{"compound": "TaV2Si6(001) slab", "space_group": "C222", "system": "thickness t = 19.2 Å", "method": "LDA", "remark": "doubtful: it includes the strain energy of another functional's geometry", "surface formation energy [J/m2]": 2.51}
{"compound": "ordered Hf0.5Ti1.5Ga(110) slab", "space_group": "Pmc21", "system": "thickness t = 9.5 Å", "method": "r2SCAN+SOC", "remark": "doubtful: it includes the strain energy of another functional's geometry", "surface formation energy [J/m2]": 2.05}